Computed values

Crystal, System, Method, Remark, ¹⁷O quadrupole coupling C_Q (eQV_zz/h) [MHz]
amorphous InGaZnO₄, "O atom (bonded to 2 Ga and 1 Zn; 3.42 Å from the defect) at an O vacancy holding one H (charge +1; as H on metal; the missing O was bonded to 1 Ga and 2 Zn; nearest metals Zn at 1.9 Å, Zn at 2.1 Å, Ga at 2.1 Å, Zn at 2.8 Å and In at 3.3 Å)", LAK on r²SCAN geometries, such values missed their lab check; a learned potential made the glass; includes a lasting rearrangement of the glass, 4.58